First-principles data

amorphous SiO<sub>2</sub> with 4.1 OH per 100 Å² of surface, reaction AlHMe2 → AlC2H6* + H* (AlHMe2 = hydridodimethylaluminium) at a full inhibitor layer of (dimethylamino)trimethylsilane (bound by SiMe3(NMe2) + H* → SiC3H9* + C2H7N; 2.8 per nm²), 1.45 nm² supercell by r2SCAN+rVV10 (remark: not checked against measurements; one patch of a glass that a learned potential made; the slab has a lower form) -> transition-state energy relative to the separated reactants -0.12 eV, ΔE‡ (from the adsorbed state) 0.68 eV, change in transition-state energy on inhibition, inhibited minus uninhibited, most favourable site on each surface 0.06 eV, reaction energy from the separated reactants to the adsorbed products -2.25 eV
clean W(110), reaction ZrCp(NMe2)3 → Zr(C5H5)(NMe2)2* + NMe2* (ZrCp(NMe2)3 = (cyclopentadienyl)tris(dimethylamido)zirconium) at a full inhibitor layer of butanethiol (bound by BuSH → C4H9S* + ½ H2; 6.1 per nm²), less one molecule per cell,, 1.48 nm² supercell by r2SCAN+rVV10 (remark: not checked against measurements; a surface atom is drawn up, over an unknown barrier; from a constrained structure, not a true saddle; the reference layer relaxed to a lower form) -> transition-state energy relative to the separated reactants 5.65 eV, ΔE‡ (from the adsorbed state) 6.29 eV, change in transition-state energy on inhibition, inhibited minus uninhibited, most favourable site on each surface 8.93 eV
clean Ru(0001), reaction [C8H17S]* + Ru(EtCp)2 → EtCp* + [C8H17S]Ru(EtCp) (Ru(EtCp)2 = bis(ethylcyclopentadienyl)ruthenium) at a full inhibitor layer of 1-octanethiol (bound by OctSH → C8H17S* + ½ H2; 5.7 per nm²), 1.57 nm² supercell by optB88-vdW//r2SCAN+rVV10 (remark: not checked against measurements; an inhibitor lifts off the surface, over an unknown barrier; from a constrained structure, not a true saddle) -> transition-state energy relative to the separated reactants 7.59 eV, ΔE‡ (from the adsorbed state) 8.20 eV
clean Rh(111), reaction Hf(NMe2)4 → C8H23HfN4* + H* (by C-H scission; Hf(NMe2)4 = tetrakis(dimethylamido)hafnium) at a full inhibitor layer of butanethiol (bound by BuSH → C4H9S* + ½ H2; 7.0 per nm²), less one molecule per cell,, 0.99 nm² supercell by r2SCAN+rVV10 (remark: not checked against measurements; a surface atom is drawn up, over an unknown barrier; from a constrained structure, not a true saddle; r2SCAN+rVV10's magnetism here may be an artefact; the reference layer relaxed to a lower form) -> transition-state energy relative to the separated reactants 3.55 eV, ΔE‡ (from the adsorbed state) 4.19 eV, change in transition-state energy on inhibition, inhibited minus uninhibited, most favourable site on each surface 7.18 eV